Computed values

At the r2SCAN level, B2NdRu3 (P6/mmm, #191) shows an average QTAIM atomic volume of Nd of 17.0 Å3, an average QTAIM atomic volume of Ru of 15.7 Å3 and an average QTAIM atomic volume of B of 8.1 Å3.
At the r2SCAN level, WCo (P63/mmc) shows an average QTAIM atomic volume of W of 14.9 Å3 and an average QTAIM atomic volume of Co of 10.9 Å3.
At the r2SCAN level, Na3LiTi2Si4O14·2H2O (C2/c, #15) shows an average QTAIM atomic volume of Na of 8.3 Å3, an average QTAIM atomic volume of Li of 3.2 Å3, an average QTAIM atomic volume of Ti of 6.9 Å3, an average QTAIM atomic volume of H of 2.0 Å3, an average QTAIM atomic volume of Si of 2.8 Å3 and an average QTAIM atomic volume of O of 16.0 Å3.
At the r2SCAN+U level, CrGa2MoO6 (C2/c, #15) shows an average QTAIM atomic volume of Ga of 8.6 Å3, an average QTAIM atomic volume of Cr of 7.8 Å3, an average QTAIM atomic volume of Mo of 12.4 Å3 and an average QTAIM atomic volume of O of 12.5 Å3.
At the r2SCAN+U+rVV10 level, BiBrCu3O8Se2 (Pmmn, #59) shows an average QTAIM atomic volume of Bi of 17.5 Å3, an average QTAIM atomic volume of Cu of 10.4 Å3, an average QTAIM atomic volume of Se of 16.0 Å3, an average QTAIM atomic volume of Br of 35.1 Å3 and an average QTAIM atomic volume of O of 13.1 Å3.
According to r2SCAN, EuLu2O4 (Pnma) has an average QTAIM atomic volume of Eu of 17.2 Å3, an average QTAIM atomic volume of Lu of 11.8 Å3 and an average QTAIM atomic volume of O of 13.8 Å3.
According to r2SCAN+rVV10, C8H13NO6 (P2_1, #4) has an average QTAIM atomic volume of C of 7.0 Å3, an average QTAIM atomic volume of H of 5.3 Å3, an average QTAIM atomic volume of O of 14.3 Å3 and an average QTAIM atomic volume of N of 6.5 Å3.
At the r2SCAN level, CoFeV6 (Pm-3, #200) shows an average QTAIM atomic volume of V of 11.1 Å3, an average QTAIM atomic volume of Fe of 16.0 Å3 and an average QTAIM atomic volume of Co of 16.2 Å3.
According to r2SCAN, Ca3CoN3 (Cmcm) has an average QTAIM atomic volume of Ca of 12.9 Å3, an average QTAIM atomic volume of Co of 16.0 Å3 and an average QTAIM atomic volume of N of 16.8 Å3.
According to r2SCAN+rVV10, BiNaRb2 (P6_3/mmc, #194) has an average QTAIM atomic volume of Rb of 34.6 Å3, an average QTAIM atomic volume of Na of 15.1 Å3 and an average QTAIM atomic volume of Bi of 83.9 Å3.
At the r2SCAN level, AuCo2FeN (P4/mmm, #123) shows an average QTAIM atomic volume of Fe of 9.4 Å3, an average QTAIM atomic volume of Co of 9.8 Å3, an average QTAIM atomic volume of Au of 19.4 Å3 and an average QTAIM atomic volume of N of 8.4 Å3.
At the r2SCAN+rVV10 level, Bi2OS2 (Ibam, #72) shows an average QTAIM atomic volume of Bi of 20.9 Å3, an average QTAIM atomic volume of O of 12.5 Å3 and an average QTAIM atomic volume of S of 26.9 Å3.
According to r2SCAN, Pd4SnSe8 (F-43m) has an average QTAIM atomic volume of Pd of 16.3 Å3, an average QTAIM atomic volume of Sn of 25.6 Å3 and an average QTAIM atomic volume of Se of 27.7 Å3.
At the r2SCAN+U level, HgI6Tl2U (P1, #1) shows an average QTAIM atomic volume of Tl of 33.3 Å3, an average QTAIM atomic volume of Hg of 43.3 Å3, an average QTAIM atomic volume of U of 21.9 Å3 and an average QTAIM atomic volume of I of 52.1 Å3.
According to r2SCAN, enargite-type Cu3PSe4 has an average QTAIM atomic volume of Cu of 14.9 Å3, an average QTAIM atomic volume of P of 16.2 Å3 and an average QTAIM atomic volume of Se of 25.6 Å3.
According to r2SCAN, CaCuLaNi (Amm2, #38) has an average QTAIM atomic volume of Ca of 15.4 Å3, an average QTAIM atomic volume of La of 26.3 Å3, an average QTAIM atomic volume of Ni of 24.8 Å3 and an average QTAIM atomic volume of Cu of 26.4 Å3.
At the r2SCAN level, AgAu4Zn2 (I4/mmm, #139) shows an average QTAIM atomic volume of Ag of 14.9 Å3, an average QTAIM atomic volume of Au of 21.0 Å3 and an average QTAIM atomic volume of Zn of 12.8 Å3.
According to r2SCAN, Zr3SnO (Cmcm) has an average QTAIM atomic volume of Zr of 17.1 Å3, an average QTAIM atomic volume of Sn of 28.8 Å3 and an average QTAIM atomic volume of O of 11.1 Å3.
At the r2SCAN level, F4HgTl2 (Cmmm, #65) shows an average QTAIM atomic volume of Tl of 29.9 Å3, an average QTAIM atomic volume of Hg of 18.9 Å3 and an average QTAIM atomic volume of F of 15.5 Å3.
At the r2SCAN level, MgRuSi2 (Cmcm) shows an average QTAIM atomic volume of Mg of 5.4 Å3, an average QTAIM atomic volume of Ru of 20.1 Å3 and an average QTAIM atomic volume of Si of 16.3 Å3.
At the r2SCAN level, Sc2Pt3Al9 (C2/c) shows an average QTAIM atomic volume of Sc of 12.3 Å3, an average QTAIM atomic volume of Pt of 37.7 Å3 and an average QTAIM atomic volume of Al of 9.8 Å3.
According to r2SCAN, Ga2LaNi4Sc (P-6m2, #187) has an average QTAIM atomic volume of La of 22.5 Å3, an average QTAIM atomic volume of Sc of 10.7 Å3, an average QTAIM atomic volume of Ni of 15.8 Å3 and an average QTAIM atomic volume of Ga of 16.4 Å3.
At the r2SCAN level, Sc3Zr5 (Cmmm, #65) shows an average QTAIM atomic volume of Sc of 14.7 Å3 and an average QTAIM atomic volume of Zr of 29.0 Å3.
At the r2SCAN+rVV10 level, IrS6Ta2 (C2/m, #12) shows an average QTAIM atomic volume of Ir of 18.3 Å3, an average QTAIM atomic volume of Ta of 11.5 Å3 and an average QTAIM atomic volume of S of 21.9 Å3.
According to r2SCAN+U, Mo3O8Tl (C2/m, #12) has an average QTAIM atomic volume of Tl of 30.4 Å3, an average QTAIM atomic volume of Mo of 11.8 Å3 and an average QTAIM atomic volume of O of 17.9 Å3.
At the r2SCAN level, CuInNbZn (Pmmm, #47) shows an average QTAIM atomic volume of Nb of 16.1 Å3, an average QTAIM atomic volume of Cu of 15.0 Å3, an average QTAIM atomic volume of Zn of 15.0 Å3 and an average QTAIM atomic volume of In of 18.5 Å3.
At the r2SCAN level, Au5Cs6H (C2/m, #12) shows an average QTAIM atomic volume of Cs of 41.7 Å3, an average QTAIM atomic volume of Au of 52.0 Å3 and an average QTAIM atomic volume of H of 26.4 Å3.
According to r2SCAN, AuGaMg (P-62m, #189) has an average QTAIM atomic volume of Mg of 6.0 Å3, an average QTAIM atomic volume of Au of 28.9 Å3 and an average QTAIM atomic volume of Ga of 18.1 Å3.
At the r2SCAN level, Y2NiGa3 (Cm) shows an average QTAIM atomic volume of Y of 15.9 Å3, an average QTAIM atomic volume of Ni of 18.8 Å3 and an average QTAIM atomic volume of Ga of 21.2 Å3.
At the r2SCAN level, F5OSSm3 (Pm, #6) shows an average QTAIM atomic volume of Sm of 14.7 Å3, an average QTAIM atomic volume of O of 12.5 Å3, an average QTAIM atomic volume of S of 24.9 Å3 and an average QTAIM atomic volume of F of 12.8 Å3.
According to r2SCAN+rVV10, BaFrS4Sb (P2_1/m, #11) has an average QTAIM atomic volume of Fr of 43.8 Å3, an average QTAIM atomic volume of Ba of 27.2 Å3, an average QTAIM atomic volume of Sb of 18.3 Å3 and an average QTAIM atomic volume of S of 35.8 Å3.
According to r2SCAN+rVV10, NiTiSnSe3 (P21/m) has an average QTAIM atomic volume of Ni of 12.1 Å3, an average QTAIM atomic volume of Ti of 9.8 Å3, an average QTAIM atomic volume of Sn of 24.0 Å3 and an average QTAIM atomic volume of Se of 26.5 Å3.